First-principles data

Crystal; Space group; Case; Theory; Result
Cs2AgAuO2; #38; SL with (m, n) = (2, 2); PBE; atomic volume 32.2 Å3/atom
SbAsS2I2; #26; SL with (m, n) = (2, 2); r2SCAN+D3(BJ); mean interatomic distance between arsenic and its 3 nearest neighbouring atoms 2.472 angstrom